Calculations on substitutional Rh (Rh_{Ag}) in fcc elemental silver with PBEsol (remark: this method missed its lab check) yield a relaxation volume ΔV_rel of -3.8 Å^3, a biaxial strain coefficient of the formation energy, (111) plane, tensile strain positive of 32 meV/% and a formation energy change per unit tensile strain under [100] uniaxial stress of 4 meV/%.
Calculations on the reaction [Pd(H2O)4]²⁺ + NH3 ⇌ [Pd(NH3)(H2O)3]²⁺ + H2O in aqueous solution with r2SCAN-D4/SMD//B3LYP-D4 with no outer waters (remark: the same calculation in ωB97M-V/SMD missed its lab check; the method's mean absolute error on like measurements is 8.8 log units) yield a log10 K_assoc at T = 25 °C of 15.7.
With r2SCAN, we obtain for N on O's site in InGaZnO4 (P2/m) (with its cations ordered, on the O site with 2 Ga + 2 Zn neighbours at a mean 1.99 Å, net spin 2 μB at charge +3 and 1 μB at charge +2) (remark: one charge is never the lowest (negative U); the spin is unsure; from an extrapolated curve; such values missed their lab check) a structural relaxation energy of the q = +3 state from the atomic positions of the q = +2 state of 0.99 eV and a S (q = +3, from the q = +2 geometry) of 41.
Calculations on MoO2Cl2 adsorbed on a full inhibitor layer of butylphosphonic acid (bound by BuPO3H2 + OH* → PC4H10O3* + H2O; 3.4 per nm²), less one molecule per cell, on a-SiO2 slab with 4.1 surface OH per nm² (1.45 nm² cell) with rev-vdW-DF2//r2SCAN+rVV10 (remark: not checked against measurements; one patch of a glass that a learned potential made; the slab has a lower form) yield a molecular adsorption energy, E(surface + molecule) − E(surface) − E(molecule) of -1.09 eV.
With HSE06, we obtain for a Ga-on-As antisite defect (Ga_{As}) in cubic gallium(III) arsenide (charge -1, spin 1/2, about C3v symmetry, nucleus: As with 4 Ga at 2.45 Å, 7.96 Å from the atom with the most spin, mean of 3 alike) a net unpaired spin inside the atomic Voronoi polyhedron of 0.008 electrons and a site-projected net spin of p character (PAW sphere) of 0.004 electrons.
With optB88-vdW//rev-vdW-DF2, we obtain for the H2O + Br → HBr + OH reaction with all species adsorbed on Mo(111) (remark: the same calculation in rev-vdW-DF2 missed its lab check; the saddle is mainly another motion than the bond's breaking) a transition-state energy relative to the separately adsorbed reactants of 1.46 eV.
With r2SCAN+rVV10, we obtain for a zero-bias junction of w-ZnO(0001) with O-terminated RuO2(101) on both sides (8 cation planes thick, rutile RuO2 strained to fit the film, abrupt single-domain model) (remark: this method missed its lab check; carriers spilled into the film in r2SCAN+rVV10, so barriers and fields reflect a pinned band edge, not the interface; includes any change in the interface's bonding) a change in the interfacial barrier E_C − E_F on ferroelectric switching (P away from minus toward the electrode) of 1.31 eV, an n-type Schottky barrier shift for P away from the electrode relative to P toward it, rescaled to a thick ferroelectric layer of 1.44 eV and an effective screening length λ of 0.075 Å.
With PBEsol, we obtain for polar orthorhombic (Pca21) ZrO2 with Y on 6.25% of the cation sites and Ta on 6.25% of the cation sites ((001) film at 0% biaxial strain, one quasi-random Zr28Y2Ta2O64 cell, uniform polarization reversal with oxygen crossing the cation planes, through Pbcm) (remark: not checked against measurements) a polarization switching barrier of 134.4 meV per formula unit, an end-point energy difference of the switching path (final minus initial) at fixed dopant arrangement of -0.5 meV per formula unit and a half the switched polarization along c of 66.7 μC/cm2.
Calculations on the reaction C4H9S* + H2 → BuSH + H* at a full inhibitor layer of butanethiol (bound by BuSH + OH* → C4H9S* + H2O; 2.7 per nm²) on a-TiO2 slab with 4.1 surface OH per nm² (1.46 nm² cell, gas at 10 Pa) with transition-state theory on ωB97M-V//r2SCAN+rVV10 (remark: r2SCAN+rVV10 missed its lab check on layers' densities and losses; one patch of a glass that a learned potential made) yield an E_a(from adsorbed state, 250 °C) in the Arrhenius rate law of 0.92 eV, a log k (base 10, k in s⁻¹) for the surface reaction from the adsorbed state at 250 °C of 1.1, a common logarithm of the rate coefficient for the reverse process (per second) at 250 °C of 9.3, an Arrhenius activation energy for product desorption into the gas phase at 250 °C of 1.01 eV, a decadic logarithm of the rate constant for release of the gaseous product from the surface in s⁻¹ at 250 °C of 8.0 and a base-10 logarithm of the reactive sticking coefficient, 250 °C of -12.9.
Calculations on the gas-phase reaction NH3 → NH2 + H with a collision-limit estimate on ωB97M(2)//PBE0-D3(BJ) (remark: not checked against measurements) yield a maximum possible log10 k∞ at 200 °C, k∞ in s⁻¹ of -32.9, a maximum possible log10 k∞ at 300 °C, k∞ in s⁻¹ of -24.2 and a maximum possible log10 k∞ at 400 °C, k∞ in s⁻¹ of -18.1.
Calculations on an O atom (neighbours In at 2.01 Å (which has 5 O), In at 2.05 Å (5 O), In at 2.25 Å (5 O); 2.59 Å from the defect) at an O vacancy (charge +1; the missing O was bonded to 3 In and 1 Ga; nearest metals Ga at 1.9 Å, In at 2.3 Å, In at 2.6 Å, In at 2.6 Å and Ga at 3.2 Å) in a-In–Ga–Zn–O with cation ratio In:Ga:Zn = 1:4:1 with LAK on r2SCAN geometries (remark: not checked against measurements; a learned potential made the glass; this form is never the stable one in HSE06) yield a ¹⁷O isotropic hyperfine coupling constant of -42.9 MHz, a principal value of A(¹⁷O) with the smallest magnitude of -31.6 MHz, a ¹⁷O hyperfine coupling A_yy (intermediate-magnitude principal value) of -32.0 MHz and a ¹⁷O hyperfine tensor eigenvalue of greatest magnitude of -65.2 MHz.
With r2SCAN + T-matrix and Boltzmann transport, we obtain for Sc on the C site (Sc_{C}) in 4H-carborundum (4H polytype, hexagonal (h) C site, charge +1, Sc relaxed off the site, like an interstitial beside a vacancy, no free-carrier scattering, 1e20 defects/cm³, 300 K, relaxation-time approximation) (remark: this method missed its lab check on dopants that give free carriers; the defect's scattering is probably a little low) a phonon frequency f_50 at 50% of the accumulated κ_ph of 2.4 THz and a cutoff phonon mean free path for 50% accumulation of κ_lat of 1900 nm.
Calculations on polar orthorhombic (Pca21) ZrO2 with Zn on 6.25% of the cation sites and compensating vacancies on 3.12% of the O sites (stress-free, one quasi-random Zr30Zn2O62 cell, lowest unconstrained path found for polarization reversal in 32 formula units) with HSE06 on r2SCAN+rVV10 geometries (remark: not checked against measurements) yield a polarization switching barrier of 8.9 meV per formula unit.
With HSE06, we obtain for Al on the Ti site (Al_{Ti}) in tetragonal strontium titanium oxide (I4/mcm) (charge 0, spin 1/2, about C1 symmetry, nucleus: O with 2 Ti at 1.91 to 2.04 Å and 2 Sr at 2.65 to 2.73 Å, 2.72 Å from the atom with the most spin) (remark: this charge is never the stable one; some of the distortion may be the host's own) a site-projected net spin of p character (PAW sphere) of 0.051 electrons.
Calculations on HBr adsorbed on fluorinated monoclinic HfO2(001), with 7.6 bridging F per nm² (coverage 0.95 per nm², reacted: split into Br (on Hf) and H (on O), 1 Br-H bond opened) with HSE06-D3//r2SCAN+rVV10 (remark: not checked against measurements; one of several forms of this termination; the surface is metastable, as it has a lower form; other products may be lower) yield an energy of reactive adsorption from the gas phase, negative for exothermic adsorption of -1.51 eV.
With optB88-vdW//r2SCAN+rVV10, we obtain for the reaction Mo(CO)5* + H2 → Mo(CO)4(H2)* + CO on amorphous MoO3 with 4.1 OH per nm² (a model of molybdenum's native oxide), carrying the product of Mo(CO)6 → Mo(CO)5* + CO (1.46 nm² cell) (remark: not checked against measurements; from a constrained structure, not a true saddle; one patch of a glass that a learned potential made; the precursor's own reaction is doubtful) an activation energy from the adsorbed state of 1.36 eV and an apparent activation energy relative to the separated reactants of 1.21 eV.
With collision-limit rate theory on CCSD(T)//ωB97X-D3(BJ), we obtain for the gas-phase ligand exchange Rh(CH2CHCH2)(CO)2 + Zn(C2H5)2 → Rh(C2H5)(CO)2 + Zn(CH2CHCH2)(C2H5) (remark: not checked against measurements; no saddle was found, and the real rate may be far lower; one step's saddle wasn't found in DFT) a log10 rate constant (upper bound, cm3 molecule-1 s-1, 100 °C, high-P limit) of -22.1, a log10 rate constant (upper bound, cm3 molecule-1 s-1, 200 °C, high-P limit) of -19.2, a log10 rate constant (upper bound, cm3 molecule-1 s-1, 300 °C, high-P limit) of -17.4 and a log10 rate constant (upper bound, cm3 molecule-1 s-1, 400 °C, high-P limit) of -16.1.
Calculations on the gas-phase reaction Ir(EtCp)(C2H4)2 → Ir(EtCp)(C2H4) + C2H4 with PBE0-D3(BJ) (remark: not checked against measurements) yield an enthalpy of bond dissociation at 298 K of 207.2 kJ/mol and a reaction entropy ΔS_r (298 K, 1 bar) of 172 J/(mol K).
Calculations on wurtzite GaN co-doped with Mg (4.17% of cation sites) and Zr (4.17% of cation sites) (stress-free, one quasi-random Ga44Mg2Zr2N48 cell) with r2SCAN (remark: not checked against measurements) yield a k_t^2 of 2.2 %.
Calculations on cyclo[CCCHCHCH] adsorbed on Co/Si-terminated CoSi(100) precovered with 16.2 Si per nm² (1.17 nm² cell) with rev-vdW-DF2 (remark: the surface itself rearranges; the layer rearranges into a lower form than its reference; the layer is metastable) yield a q_Bader(ads) of -1.94 e, an adsorption-induced work function change of -0.03 eV and a highest harmonic vibrational frequency of the adsorbate of 3129 cm-1.
With r2SCAN molecular dynamics, we obtain for one impact of a neutral 15 eV Ar atom on 1L-MoS2 (incident along the normal, aimed at a point 0.1 Å from the highest atom, which is S, on a line that passes 0.10 Å from S at the top and 1.73 Å from Mo 1.6 Å below the top, slab at 0 K, at the moment of the greatest force on the projectile) (remark: one trajectory, not a mean) a force F exerted on the projectile of 17.3 eV/Å, a projectile–nearest S distance of 1.80 Å, a projectile depth d below the host's uppermost atom (d < 0 above it) of -1.56 Å and a projectile kinetic energy of 4.99 eV.
With r2SCAN+rVV10, we obtain for the O3 adsorption complex on clean Ir(111) (coverage 0.98 per nm², intact) (remark: at best metastable, as a reacted form is lower in r2SCAN+rVV10) a total Bader charge summed over the adsorbate atoms, net of nuclear charge of -0.89 e and a work function change upon adsorption of 0.27 eV.
Calculations on AgAuZn2 (Fm-3m) with PBEsol (remark: not checked against measurements) yield a total Fermi surface area, summed over both spins of 36.5 Å⁻², a Fermi velocity averaged over the Fermi surface of 14.4 ×10⁵ m/s and a N(E_F) of 0.239 states/(eV atom).
Calculations on ReAl12 (Im-3) (r2SCAN structure) with r2SCAN yield a ρ₀λ figure of merit in the constant-mean-free-path approximation of 23.4 ×10⁻¹⁶ Ω m².
Calculations on the gas-phase ion-pair formation e⁻ + AsH2(NHtBu) → AsH(NHtBu)⁺ + H⁻ + e⁻ with ωB97M-V//ωB97X-D3(BJ) (remark: not checked against measurements) yield an E_th (thermochemical, 0 K) of 8.79 eV.
With DD-RSH-CAM, we obtain for N on the Se site (N_{Se}) in cadmoselite (cadmium(II) selenide) (remark: spin-orbit coupling matters here, and is left out; a lower state may be missing; this method missed its lab check) an acceptor level (0/-1) above E_v of 0.86 eV and an acceptor level (0/-1) below E_c of 1.24 eV.
With HSE06 on r2SCAN geometries, we obtain for an O atom (bonded to 3 Ga; 2.49 Å from the defect) at an O vacancy holding one H (charge +1; as H on metal; the missing O was bonded to 4 Ga; nearest metals Ga at 1.8 Å, Ga at 2.0 Å, Ga at 2.2 Å, Ga at 2.2 Å and Ga at 3.3 Å) in amorphous ternary oxide containing indium and gallium in a mole ratio of 1 to 2 (remark: such values missed their lab check; a learned potential made the glass) a ¹⁷O quadrupolar coupling constant C_Q of 6.48 MHz.
Calculations on gaseous ZrCp(OH) (name: (cyclopentadienyl)(hydroxo)zirconium) with binary-encounter-Bethe (BEB) theory on Hartree-Fock orbitals with an ωB97M-V threshold (remark: not checked against measurements; Hartree-Fock's electronic state may differ from DFT's) yield a total ionisation cross section σ_ion for 8 eV electrons of 0.832 Å², a total ionisation cross section σ_ion for 10 eV electrons of 1.87 Å², a total ionisation cross section σ_ion for 12 eV electrons of 3.17 Å², a total ionisation cross section σ_ion for 15 eV electrons of 5.06 Å², a total ionisation cross section σ_ion for 20 eV electrons of 8.56 Å² and a total ionisation cross section σ_ion for 30 eV electrons of 13.4 Å².
With LDA on r2SCAN+rVV10 geometries, we obtain for an unsupported 8-cation-layer ZrO2 (011) slab cleaved from the monoclinic P21/c phase (with 2 × (O replaced by 2 F) on each face per 38 Å² cell) (remark: not checked against measurements) a surface formation energy (mean of both faces, relative to the crystal and free HF and H2O at 0 K) of -0.43 J m-2, a formation energy relative to bulk monoclinic P21/c and gas-phase HF and H2O at 0 K of -127.4 meV per cation, a reaction energy relative to the bare film per O replaced by 2 F, consuming HF and releasing H2O (negative if favorable) of -2.509 eV and an absolute value of the vacuum-level discontinuity across the film of 0.01 eV.
With r2SCAN+rVV10, we obtain for the ligand transfer F* + BCl3 → Cl* + BFCl2, which hands Cl to a top Al atom (originally bonded to 5 F) on α-AlF3(01-12) at its fivefold site (1.92 nm² cell) (remark: not checked against measurements) an adsorption energy before reaction (negative if bound) of -1.08 eV and an energy of the adsorbed products relative to the separated reactants, before desorption of -0.62 eV.
Calculations on the reaction BH2* → BH* + H* (decomposition of an adsorbed fragment; the group's H moves to a surface Ge atom that is two bonds from its site, and its B atom bonds to a surface Ge atom that is bonded to its site) at the two atoms of one dimer (Ge-BH2 and Ge-H) on otherwise clean Ge(001)-2×1 with in-plane strain ε∥ = −3.0% (2.41 nm² cell) with transition-state theory on RPBE//r2SCAN+rVV10 (remark: r2SCAN+rVV10 missed its lab check on barriers; the surface rearranged as it relaxed) yield a lg(k/s⁻¹) at 300 °C of -0.3, a lg(k/s⁻¹) at 400 °C of 1.7 and a lg(k/s⁻¹) at 500 °C of 3.2.
Calculations on a neutral Ga atom interacting with a neutral Y atom in vacuum (lowest electronic state found, head-on collision, by centre-of-mass energy) with scalar-relativistic Hartree-Fock (remark: not checked against measurements) yield a distance of closest approach r_0 at E = 1000 eV of 0.611 Å and a distance of closest approach r_0 at E = 3000 eV of 0.4289 Å.